First-principles data

Task: estimate the r2SCAN+rVV10 result for Cmce Bi2TeO6(010) on F-43m BN(100), fit 2.
Answer: work of separation 5.15 J/m², shortest distance across 1.52 Å and interface dipole -3.94 eV